{"compound": "Mn5Cl12", "space_group": "P-1", "method": "r²SCAN+U", "remark": "the magnetic order is undecided", "maximum magnetic moment on an individual atom [Bohr magnetons]": 4.32, "saturation magnetisation μ_0M_s [T]": 0.68, "magnitude of the spin polarization at the Fermi level [%]": 100, "energy advantage of parallel spin alignment over the best alternative arrangement [meV per magnetic atom]": 2}
{"compound": "Cr₂MnO₅", "space_group": "C2/c, #15", "method": "r2SCAN", "maximum magnetic moment on an individual atom [Bohr magnetons]": 2.42, "saturation magnetisation μ_0M_s [T]": 0.00, "energy advantage of parallel spin alignment over the best alternative arrangement [meV per magnetic atom]": -46}
{"compound": "BaCs₂EuI₆", "space_group": "P31c, #159", "method": "PBE", "maximum magnetic moment on an individual atom [Bohr magnetons]": 6.91, "saturation magnetisation μ_0M_s [T]": 0.14, "energy advantage of parallel spin alignment over the best alternative arrangement [meV per magnetic atom]": 0.0}
{"compound": "MnCrO₄ (manganese chromate)", "space_group": "I4₁md, #109", "observed": "Mn0.5Cr0.5O2 (alloy, orthorhombically distorted rutile, CaCl2 type, Pnnm): saturation moment per atom = 0.107 μB", "method": "r²SCAN+rVV10", "maximum magnetic moment on an individual atom [Bohr magnetons]": 2.52, "saturation magnetisation μ_0M_s [T]": 1.05, "magnitude of the spin polarization at the Fermi level [%]": 100, "energy advantage of parallel spin alignment over the best alternative arrangement [meV per magnetic atom]": 16}
{"compound": "Ni₁₉O₂₀", "space_group": "P3̄m1, #164", "method": "r²SCAN+U", "remark": "the magnetic order is undecided", "maximum magnetic moment on an individual atom [Bohr magnetons]": 1.87, "saturation magnetisation μ_0M_s [T]": 0.13, "magnitude of the spin polarization at the Fermi level [%]": 6}
{"compound": "Mn2TiReO6", "space_group": "R3", "method": "r²SCAN+U", "maximum magnetic moment on an individual atom [Bohr magnetons]": 4.11, "saturation magnetisation μ_0M_s [T]": 0.73, "energy advantage of parallel spin alignment over the best alternative arrangement [meV per magnetic atom]": -144.1}
{"compound": "Ga₄Hf₃Ti₂", "space_group": "P6₃/mcm, #193", "method": "r2SCAN", "maximum magnetic moment on an individual atom [Bohr magnetons]": 0.85, "saturation magnetisation μ_0M_s [T]": 0.20, "magnitude of the spin polarization at the Fermi level [%]": 8, "energy advantage of parallel spin alignment over the best alternative arrangement [meV per magnetic atom]": 9}
{"compound": "KNYb₃", "space_group": "P6₃/mmc, #194", "method": "r2SCAN", "maximum magnetic moment on an individual atom [Bohr magnetons]": 0.04, "saturation magnetisation μ_0M_s [T]": 0.01, "magnitude of the spin polarization at the Fermi level [%]": 11, "energy advantage of parallel spin alignment over the best alternative arrangement [meV per magnetic atom]": 2}
{"compound": "ordered MnSe₀.₂₅S₀.₇₅", "space_group": "Imm2, #44", "method": "r2SCAN", "maximum magnetic moment on an individual atom [Bohr magnetons]": 4.25, "saturation magnetisation μ_0M_s [T]": 0.00, "energy advantage of parallel spin alignment over the best alternative arrangement [meV per magnetic atom]": -208}
{"compound": "Cl₃FeLi", "space_group": "Fddd, #70", "method": "r²SCAN+rVV10", "maximum magnetic moment on an individual atom [Bohr magnetons]": 3.54, "saturation magnetisation μ_0M_s [T]": 0.00, "energy advantage of parallel spin alignment over the best alternative arrangement [meV per magnetic atom]": -134}
{"compound": "Co₂Ni", "space_group": "Immm, #71", "method": "r2SCAN", "maximum magnetic moment on an individual atom [Bohr magnetons]": 1.96, "saturation magnetisation μ_0M_s [T]": 1.59, "magnitude of the spin polarization at the Fermi level [%]": 75, "energy advantage of parallel spin alignment over the best alternative arrangement [meV per magnetic atom]": 133.6}
{"compound": "O₄RuY", "space_group": "P2/c, #13", "method": "r2SCAN", "maximum magnetic moment on an individual atom [Bohr magnetons]": 1.34, "saturation magnetisation μ_0M_s [T]": 0.00, "energy advantage of parallel spin alignment over the best alternative arrangement [meV per magnetic atom]": -159.2}